GaN, beryllium–calcium complex (Be<sub>i</sub>–Ca<sub>Ga</sub>), charge +1, C1 but nearly Cs symmetry, local vibrational mode: the 6th highest of 9 found about its light atoms, in a phonon gap by r²SCAN (remark: further local modes may be missing) → normalized kinetic energy distribution (KED) weight in the mode for a neighboring N atom 1.68 Å away from the defect's Be 0.23, normalized kinetic energy distribution (KED) weight in the mode for a neighboring N atom 1.67 Å away from the defect's Be 0.20, kinetic energy distribution (KED) fraction for the Be atom in the defect 0.14, normalized kinetic energy distribution (KED) weight in the mode for a neighboring N atom 1.59 Å away from the defect's Be 0.08, fraction of the mode's kinetic energy on a Ga atom 2.20 Å from the defect's Be atom 0.06, modal KE fraction (nearby N, higher value of 2) 0.05